Computed values

the reaction MoOCl3* → MoOCl2* + Cl* on Mo(111)
functional: optB88-vdW//rev-vdW-DF2
remark: the same calculation in rev-vdW-DF2 missed its lab check; it probably has a faster way to split; no saddle, as the path falls straight to the products; a reactant or product has no intact minimum; further bonds break past the saddle
barrier along the proposed path, relative to the gas-phase reactant: -6.10 eV

elementary step SiH3OC(CH3)(CHC(CH3)(O))(ads) → acac(ads) + SiH3(ads) on the Rh(111) surface, acac: acetylacetonate
functional: RPBE//rev-vdW-DF2
remark: the barrier may be far too high, as the path may not begin at the reactant's lowest pose; it probably has a faster way to split; no saddle was found on the path; a reactant or product has no intact minimum; further bonds break past the saddle; the top lies below the separated reactants or products
barrier along the proposed path, relative to the gas-phase reactant: 0.18 eV